DFT results

Task: estimate the DFT (r2SCAN) result for the recoil ejection of MoO2 from the surface of monolayer of MoS<sub>2</sub> with S replaced by O at 2.9 per nm² (kick along the outward normal to the group MoO2 as a whole with ligands that it shared with its neighbours, which has 4 Mo-S and 4 O-Mo bonds to the surface and whose Mo lies 1.66 Å below the highest atom, 1.40 nm² cell at 0 K).
Answer: mean molybdenum-sulfur bond length to the surface before the kick 2.41 angstrom, mean oxygen-molybdenum bond length to the surface before the kick 2.08 angstrom, mean r(Mo-O) in the group before the kick 2.09 angstrom, group Bader charge q<sub>Bader</sub> before recoil -0.51 e, Bader partial charge on the recoil molybdenum atom before it is kicked 1.37 e and avg. Bader charge (bonded Mo neighbors, pre-kick) 1.25 e